Computed values

AM05 predicts that langbeinite-type thallium cadmium sulfate has a computed direct band gap of 4.28 eV.